Simulation summary

r2SCAN+rVV10 gives ZrO<sub>2</sub> in the polar orthorhombic Pca2_1 structure with Ge replacing 6.25% of the cations, the dopants filling adjacent (001) cation planes of the polar phase in turn (stress-free, Zr30Ge2O64 cell) a Born effective charge Z* of Ge (average) of 4.32 e, a Born effective charge Z* of Zr (average) of 5.37 e and a Born effective charge Z* of O (average) of -2.65 e.

r2SCAN+rVV10 gives tetragonal (P42/nmc) ZrO2 with Ge on 12.5% of the cation sites, with the dopants filling adjacent cation planes in turn, normal to the polar phase's b axis (stress-free, Zr28Ge4O64 cell) a Born effective charge Z* of Ge (average) of 3.95 e, a Born effective charge Z* of Zr (average) of 5.41 e and a Born effective charge Z* of O (average) of -2.62 e.

r2SCAN+rVV10 predicts that monoclinic (P21/c) Hf0.5Zr0.5O2 with Ge on 6.25% of the cation sites (clamped to the polar phase's (111) plane at -1% biaxial strain, in its own lowest orientation, one quasi-random Hf15Zr15Ge2O64 cell) (remark: the monoclinic phase is strongly distorted) has a Born effective charge Z* of Ge (average) of 4.41 e, a Born effective charge Z* of Hf (average) of 5.19 e, a Born effective charge Z* of Zr (average) of 5.29 e and a Born effective charge Z* of O (average) of -2.60 e.

r2SCAN+rVV10 gives tetragonal (P42/nmc) ZrO2 with Ge on 6.25% of the cation sites and uncompensated vacancies on 1.56% of the O sites (stress-free, one quasi-random Zr30Ge2O63 cell) a Born effective charge Z* of Ge (average) of 3.41 e, a Born effective charge Z* of Zr (average) of 5.43 e and a Born effective charge Z* of O (average) of -2.70 e.

r2SCAN+rVV10 gives polar orthorhombic Hf<sub>0.25</sub>Zr<sub>0.75</sub>O<sub>2</sub> with Ge substituting for 3.12% of the cations (stress-free, one quasi-random Zr24Hf7GeO64 cell) a Born effective charge Z* of Ge (average) of 4.45 e, a Born effective charge Z* of Zr (average) of 5.35 e, a Born effective charge Z* of Hf (average) of 5.27 e and a Born effective charge Z* of O (average) of -2.65 e.

r2SCAN+rVV10 gives Ge-substituted ZrO<sub>2</sub> with the tetragonal P42/nmc structure and an Ge cation fraction of 3.12% (stress-free, one quasi-random Zr31GeO64 cell) a Born effective charge Z* of Ge (average) of 3.86 e, a Born effective charge Z* of Zr (average) of 5.44 e and a Born effective charge Z* of O (average) of -2.70 e.

r2SCAN+rVV10 gives Ge-doped monoclinic HfO<sub>2</sub> (P21/c) with 25% of cation sites substituted (stress-free, one quasi-random Hf24Ge8O64 cell) (remark: the monoclinic phase is strongly distorted) a Born effective charge Z* of Ge (average) of 4.37 e, a Born effective charge Z* of Hf (average) of 5.12 e and a Born effective charge Z* of O (average) of -2.47 e.

r2SCAN+rVV10 gives Ge-doped monoclinic ZrO<sub>2</sub> (P21/c) with 3.12% of cation sites doped and uncompensated O vacancies on 1.56% of O sites (stress-free, one quasi-random Zr31GeO63 cell) a Born effective charge Z* of Ge (average) of 2.75 e, a Born effective charge Z* of Zr (average) of 5.30 e and a Born effective charge Z* of O (average) of -2.65 e.